Simulation summary

Formula & Case & Method & Remark & log10 of the surface reaction rate constant relative to the adsorbed state, k in s⁻¹, T = 250 °C \\
\hline
amorphous Si$_{3}$N$_{4}$ surface with 4.3 NH$_{2}$ nm⁻² and 4.3 NH nm⁻² & reaction N-[C3H7Cl2Si]* + Hf(NMe2)4 → N-Hf(NMe2)3* + [C3H7Cl2Si]NMe2 (Hf(NMe2)4 = tetrakis(dimethylamido)hafnium) at a full inhibitor layer of trichloro(propyl)silane (bound by Si(nPr)Cl3 + H* → SiC3H7Cl2* + HCl; 2.6 per nm²), 1.16 nm² cell, gas at 10 Pa & transition-state theory on optB88-vdW//r²SCAN+rVV10 & not checked against measurements; from a constrained structure, not a true saddle; its edge-sharing tetrahedra may be unusually reactive; one patch of a glass that a learned potential made; the slab has a lower form; with estimated vibrations & -45.6 \\
clean tungsten (110) surface & reaction [C2H3O2]* + HfCl4 → Cl* + [C2H3O2]HfCl3* at a full inhibitor layer of acetic acid (bound by AcOH → C2H3O2* + ½ H2; 7.4 per nm²), 1.48 nm² cell, gas at 10 Pa & transition-state theory on rev-vdW-DF2//r²SCAN+rVV10 & not checked against measurements; an unconfirmed saddle; with estimated vibrations & -15.8 \\
amorphous SiO$_{2}$ surface bearing 4.1 OH groups per nm² & reaction O-[C4H12NSi]* + Zr(NMe2)4 → O-Zr(NMe2)3* + [C4H12NSi]NMe2 (Zr(NMe2)4 = tetrakis(dimethylamido)zirconium) at a full inhibitor layer of bis(dimethylamino)dimethylsilane (bound by SiMe2(NMe2)2 + H* → SiC4H12N* + C2H7N; 2.1 per nm²), less one molecule per cell,, 1.45 nm² cell, gas at 10 Pa & transition-state theory on optB88-vdW//r²SCAN+rVV10 & not checked against measurements; one patch of a glass that a learned potential made; the reference layer relaxed to a lower form; the slab has a lower form; with estimated vibrations & -4.4 \\
amorphous Al$_{2}$O$_{3}$ surface bearing 7.2 OH groups per nm² & reaction C3H9Si* + H2 → C3H10Si + H* at a full inhibitor layer of chlorotrimethylsilane (bound by SiMe3Cl + H* → SiC3H9* + HCl; 2.7 per nm²), 1.11 nm² cell, gas at 10 Pa & transition-state theory on ωB97M-V//r²SCAN+rVV10 & r2SCAN+rVV10 missed its lab check on layers' densities and losses; one patch of a glass that a learned potential made; the slab has a lower form; with estimated vibrations & -12.0 \\
bare Cu(111) & reaction AlMe2(OiPr) → C5H12AlO* + H* (by C-H scission; AlMe2(OiPr) = isopropoxodimethylaluminium) at a full inhibitor layer of acetylacetone (enol) (bound by Hacac → C5H7O2* + ½ H2; 2.7 per nm²), 1.48 nm² cell, gas at 10 Pa & transition-state theory on optB88-vdW//r²SCAN+rVV10 & not checked against measurements; the inhibitors move aside, over an unknown barrier; with estimated vibrations & -8.3 \\
clean ruthenium (0001) surface & reaction HfCp(NMe2)3 → Hf(C5H5)(NMe2)2* + NMe2* (HfCp(NMe2)3 = (cyclopentadienyl)tris(dimethylamido)hafnium) at a full inhibitor layer of thiophene (bound by thiophene → C4H4S*; 2.5 per nm²), 1.57 nm² cell, gas at 10 Pa & transition-state theory on rev-vdW-DF2//r²SCAN+rVV10 & not checked against measurements; with estimated vibrations & -12.6 \\
amorphous HfO$_{2}$ surface bearing 6.7 OH groups per nm² & reaction O-H* + Hf(MeCp)2Me(OMe) → O-Hf(MeCp)2(OMe)* + CH4 (Hf(MeCp)2Me(OMe) = methoxo(methyl)bis(methylcyclopentadienyl)hafnium) at a full inhibitor layer of butylphosphonic acid (bound by BuPO3H2 + OH* → PC4H10O3* + H2O; 3.3 per nm²), 1.19 nm² cell, gas at 10 Pa & transition-state theory on HSE06-D3(BJ)//r²SCAN+rVV10 & not checked against measurements; a spectator ligand has slipped on or left its metal; an unconfirmed saddle; one patch of a glass that a learned potential made; with estimated vibrations & -14.5 \\